[SevenNet-l3i5 (machine-learned potential)] BaTiO3 (Amm2), neutral O vacancy (next to 2 Ti), 30-atom cell, from the pure elements: defect formation energy = 5.29 eV
[DFT (PBEsol)] MoCo5Pt6 (Immm), (001) surface, 11.3 Å film: N(E) within ~0.2 eV of EF = 1.256 states/eV per atom, DOS spin polarization near EF = -57.85 %, max. atomic spin moment ms = 1.881 μB
[r2SCAN+rVV10] orthorhombic ZnCdMgTe3 (Imm2), (010)-oriented surface, 8.9 Å slab: ionisation energy = 5.68 eV
[DFT (PBEsol)] tetragonal Rh4TiMg3 (P4/mmm): N(E) within ~0.4 eV of EF = 0.417 states/eV per atom